At the PBE+D3(BJ) level, ordered ReSe₁.₂₅Te₀.₇₅ (P3m1, trigonal) shows a density of states within about 0.4 eV of the Fermi energy of 0.817 states/eV per atom and an electron spin polarization in an energy window around E_F of 4.03 %.
According to GGA-PBE, K₃TaSb₂O₉ (P3̄m1, trigonal) (remark: doubtful: the gap is so narrow that the bands may be inverted) has an electron effective mass of 0.17 m₀.
According to PBE+D3(BJ), Al4Se3S (P3m1) has an elastic stiffness c13 of 10.10 GPa, an elastic stiffness c33 of 35.49 GPa and an elastic stiffness c44 of 9.01 GPa.
According to GGA-PBEsol, an atomically thin sheet of ordered In₀.₅Ga₀.₅S (in the InGaSe₂ lattice) has a calculated energy band gap of 1.20 eV.
At the GGA-PBEsol level, In₄Ga₂PAs₅ (C2, monoclinic) shows a lattice parameter a of 5.898 angstrom, a length of lattice vector b of 17.82 angstrom, a length of lattice vector c of 5.899 angstrom, a crystal density of 5.379 g/cm³, an average nearest-neighbor distance of 2.522 angstrom and a conventional unit-cell parameter β of 90.16 degrees.
According to PBE+D3, CdMgSn₂O₆ (R3, rhombohedral) (under biaxial strain of +2.4% in the (112̄0) plane) has a calculated direct band gap of 1.593 eV.
According to LDA, TiZrSi₂O₈ (I4̄m2, tetragonal) (in the HfZrSi₂O₈ lattice) (remark: doubtful) has an electron effective mass of 3.59 m₀.
According to GGA-PBEsol, PbCo₂ZrO₆ (P4/mmm, tetragonal) (in the BaCo₂ZrO₆ lattice) has an average nearest-neighbor distance of 2.006 angstrom and an average nearest-neighbor distance at the 20-coordinate Pb site of 2.990 angstrom.
At the LDA level, GeSi₂ (P3̄m1, trigonal) (under biaxial strain of +2% in the (0001) plane) shows an electron effective mass of 0.27 m₀.
According to PET-OMAD-S (machine-learned potential), NaSnP (P63mc) (+2% biaxial strain in the (10-10) plane) has a volume of 25.8 A^3/atom.
According to LDA, an atomically thin sheet of Ga₂SeTe₂ has a density of states within about 0.2 eV of the Fermi energy of 0.365 states/eV per atom.
At the GGA-PBE level, Zn2SeTe (P3m1) shows an elastic stiffness c13 of 27.35 GPa, an elastic stiffness c33 of 99.05 GPa, an elastic stiffness c44 of 19.73 GPa, an isotropic Poisson ratio (VRH) of 0.294, an aggregate compressional wave velocity V_P of 3.909 km/s and an aggregate shear-wave velocity V_S of 2.110 km/s.